## W substituting for Al at the Σ3 (112)[1-10] symmetric tilt grain boundary in L12 Al3Sc, 0.61 solute atoms per nm²
RPBE results
remark: not checked against measurements
segregation energy relative to the equivalent site in bulk Al<sub>3</sub>Sc (negative if bound), most stable site: -0.45 eV